Calculated properties

180° domain wall parallel to (213̄0) in Zn₀.₆₆₇Mg₀.₃₃₃O (wurtzite, P6_3mc), IDB* model, kink interval 2½ cells, step mechanism: kink motion, random configurations: 1, sites: 216 by r2SCAN+rVV10 (remark: not checked against measurements) -> domain wall energy per unit area 190 mJ/m²
180° domain wall on the (100) plane in tetragonal PbTiO₃, with a and b clamped to SrTiO3 by r2SCAN (remark: not checked against measurements) -> domain wall energy per unit area 244.2 mJ/m², barrier to domain-wall propagation by one step, whole wall moving together 203.1 mJ/m², change in polarization across the domain wall 207.1 μC/cm2
180° domain wall parallel to (112̄0) in SiC (wurtzite, P6_3mc), a-plane (armchair) inversion domain boundary, +2% basal-plane biaxial strain by r2SCAN (remark: not checked against measurements) -> domain wall energy per unit area 477.8 mJ/m², barrier to domain-wall propagation by one step, whole wall moving together 540.9 mJ/m², change in polarization across the domain wall 366.5 μC/cm2
(010) 180° domain wall in orthorhombic Pca21 Hf₀.₅Zr₀.₅O₂, with the tetragonal pattern reversed and the polar layers in register, which is locally Pbca, cations ordered in planes that alternate along b by r2SCAN+rVV10 (remark: not checked against measurements) -> domain wall energy per unit area -30.2 mJ/m², Eb for whole-wall migration by one step, oxygen staying within its cation tetrahedron 633.9 mJ/m², ΔP across the domain wall with O confined to its cation tetrahedron 108.1 μC/cm2, dilatation normal to the domain wall -3 pm
180° domain wall parallel to (213̄0) in MgTe (wurtzite, P6_3mc), an IDB* broken by a kink at every 2.5 cells, which steps forward by shifting these kinks along, with both directions across the polar axis strained by -3% by HSE06 on r2SCAN+rVV10 geometries (remark: not checked against measurements) -> domain wall energy per unit area 92.5 mJ/m², barrier to domain-wall propagation by one step, whole wall moving together 67.9 mJ/m²
180° domain wall parallel to (112̄0) in Al₀.₈₇₅Sc₀.₁₂₅N (wurtzite, P6_3mc), armchair 180° wall, one random site decoration, 240 sites by PBEsol on r2SCAN+rVV10 geometries (remark: not checked against measurements) -> domain wall energy per unit area 254 mJ/m², average domain wall migration barrier per unit area for a one-step advance of a flat wall 243 mJ/m²
(010) 180° domain wall in orthorhombic Pca21 Hf₀.₉₄₄Ce₀.₀₅₆O₂, tetragonal distortion pattern preserved across the wall, polar layers aligned, single random configuration of 216 sites by PBEsol on r2SCAN+rVV10 geometries (remark: not checked against measurements) -> domain wall energy per unit area 374 mJ/m², mean barrier for the wall to move one step, held flat (with oxygen staying in its cation tetrahedron) 62 mJ/m²
the 180° domain wall on (21-30) in wurtzite BeO, an IDB* with a kink every 2½ cells, whose step moves those kinks, at -4% biaxial strain across the polar axis by r2SCAN (remark: not checked against measurements) -> domain wall energy per unit area 286.6 mJ/m², barrier to domain-wall propagation by one step, whole wall moving together 252.2 mJ/m², change in polarization across the domain wall 274.1 μC/cm2
180° domain wall parallel to (112̄0) in Al₀.₆₆₇Sc₀.₁₆₇Ga₀.₁₆₇N (wurtzite, P6_3mc), armchair 180° wall, one random site decoration, 240 sites by r2SCAN+rVV10 (remark: not checked against measurements) -> domain wall energy per unit area 267 mJ/m², average domain wall migration barrier per unit area for a one-step advance of a flat wall 254 mJ/m²
180° domain wall on the (110) plane in tetragonal BaTiO₃, out-of-plane-polarized, biaxial in-plane strain ε∥ = -1.5% by PBEsol (remark: not checked against measurements) -> domain wall energy per unit area 21.5 mJ/m², barrier to domain-wall propagation by one step, whole wall moving together 45.2 mJ/m², change in polarization across the domain wall 86.8 μC/cm2
180° domain wall parallel to (112̄0) in AgI (wurtzite, P6_3mc), a-plane (armchair) inversion domain boundary, -3% basal-plane biaxial strain by r2SCAN+rVV10 (remark: not checked against measurements; the cell's two walls may interact; a lower form on the path isn't counted) -> domain wall energy per unit area -2.2 mJ/m², barrier to domain-wall propagation by one step, whole wall moving together 37.2 mJ/m², lattice depinning field of the domain wall moving as a whole, 0 K 33 MV/cm
180° domain wall parallel to (213̄0) in ZnO (wurtzite, P6_3mc), an IDB* broken by a kink at every 2.5 cells, which steps forward by shifting these kinks along, with both directions across the polar axis strained by -2% by r2SCAN+rVV10 (remark: not checked against measurements) -> domain wall energy per unit area 239.5 mJ/m², barrier to domain-wall propagation by one step, whole wall moving together 117.3 mJ/m², lattice depinning field of the domain wall moving as a whole, 0 K 21 MV/cm, change in polarization across the domain wall 188.6 μC/cm2
(010) 180° domain wall in orthorhombic Pca21 Zr₀.₉₈₂Si₀.₀₁₈O₂, tetragonal component switched, polar layers matched across the boundary, locally orthorhombic Pbca, one sample of random alloy disorder on 168 sites by LDA on r2SCAN+rVV10 geometries (remark: not checked against measurements) -> domain wall energy per unit area -30 mJ/m²
180° domain wall parallel to (101̄0) in CuI (wurtzite, P6_3mc), IDB* zigzag inversion domain boundary, +3% biaxial strain perpendicular to the c axis by r2SCAN (remark: not checked against measurements) -> domain wall energy per unit area 47.7 mJ/m², barrier to domain-wall propagation by one step, whole wall moving together 74.4 mJ/m², change in polarization across the domain wall 48.7 μC/cm2
180° domain wall parallel to (314̄0) in CdS (wurtzite, P6_3mc), an IDB* broken by a kink at every 3.5 cells, which steps forward by shifting these kinks along, with both directions across the polar axis strained by +3% by r2SCAN+rVV10 (remark: not checked against measurements) -> domain wall energy per unit area 99.3 mJ/m², barrier to domain-wall propagation by one step, whole wall moving together 31.8 mJ/m², lattice depinning field of the domain wall moving as a whole, 0 K 13 MV/cm, change in polarization across the domain wall 93.7 μC/cm2
(010) 180° domain wall in orthorhombic Pca21 HfO₂, tetragonal arrangement kept, polar layers translated by half a lattice period, biaxial strain -2% across the polar direction by LDA on r2SCAN+rVV10 geometries (remark: not checked against measurements) -> domain wall energy per unit area 431.6 mJ/m², Eb for whole-wall migration by one step, oxygen staying within its cation tetrahedron 109.0 mJ/m²
90° ferroelectric domain wall lying in the (101) plane of Pca2_1 ZrO₂ in the head-to-tail configuration, a twin that exchanges a and c, by the operation (c,-b,a) by r2SCAN (remark: not checked against measurements) -> domain wall energy per unit area 558.2 mJ/m², Eb for whole-wall migration by one step, oxygen staying within its cation tetrahedron 37.9 mJ/m², ΔP across the domain wall with O confined to its cation tetrahedron 71.6 μC/cm2
180° domain wall parallel to (213̄0) in InN (wurtzite, P6_3mc), an IDB* broken by a kink at every 2.5 cells, which steps forward by shifting these kinks along, with both directions across the polar axis strained by +2% by LDA on r2SCAN+rVV10 geometries (remark: not checked against measurements; one structure has almost no gap) -> domain wall energy per unit area 226.9 mJ/m², barrier to domain-wall propagation by one step, whole wall moving together 110.9 mJ/m²
180° domain wall parallel to (112̄0) in GaP (wurtzite, P6_3mc), a-plane (armchair) inversion domain boundary, -3% basal-plane biaxial strain by r2SCAN (remark: not checked against measurements) -> domain wall energy per unit area 356.5 mJ/m², barrier to domain-wall propagation by one step, whole wall moving together 344.3 mJ/m², change in polarization across the domain wall 199.8 μC/cm2
180° domain wall parallel to (101̄0) in Al₀.₆₆₇Ga₀.₃₃₃N (wurtzite, P6_3mc), zigzag inversion domain wall IDB*, one random distribution of the alloying elements, 216 sites in the model by r2SCAN+rVV10 (remark: not checked against measurements) -> domain wall energy per unit area 292 mJ/m², average domain wall migration barrier per unit area for a one-step advance of a flat wall 586 mJ/m²
180° domain wall parallel to (213̄0) in GaN (wurtzite, P6_3mc), an IDB* broken by a kink at every 2.5 cells, which steps forward by shifting these kinks along, with both directions across the polar axis strained by +1% by HSE06 on r2SCAN+rVV10 geometries (remark: not checked against measurements) -> domain wall energy per unit area 333.5 mJ/m², barrier to domain-wall propagation by one step, whole wall moving together 193.4 mJ/m²
the 180° domain wall on (21-30) in wurtzite Al0.917Ga0.083N, an IDB* with a kink every 2½ cells, whose step moves those kinks, one random arrangement of 216 sites by r2SCAN+rVV10 (remark: not checked against measurements) -> domain wall energy per unit area 310 mJ/m²
180° domain wall parallel to (101̄0) in Zn₀.₇₅₀Mg₀.₂₅₀O (wurtzite, P6_3mc), zigzag inversion domain wall IDB*, one random distribution of the alloying elements, 216 sites in the model by r2SCAN+rVV10 (remark: not checked against measurements) -> domain wall energy per unit area 174 mJ/m², average domain wall migration barrier per unit area for a one-step advance of a flat wall 220 mJ/m²
180° domain wall parallel to (112̄0) in CuBr (wurtzite, P6_3mc), a-plane (armchair) inversion domain boundary, -3% basal-plane biaxial strain by HSE06 on r2SCAN+rVV10 geometries (remark: not checked against measurements; a lower form on the path isn't counted) -> domain wall energy per unit area 83.8 mJ/m²